DFT results

The etch step (*Si)(*SiH)2Si(OH) + H2O(g) → (*Si)(*SiH)Si(OH)2 + *SiH2 (H2O breaking the Si-Si chain bond) on H-covered Si(110) with one adatom bound to each topmost Si (in-plane cell area of 1.25 nm²) was studied in rev-vdW-DF2//r2SCAN+rVV10 (remark: not checked against measurements), where its adsorption energy before reaction (negative if bound) equals -0.34 eV, its reaction energy (from the separated reactants to the product) equals 0.32 eV and its reaction energy (from the separated reactants to the product, at the best site found) equals 0.21 eV.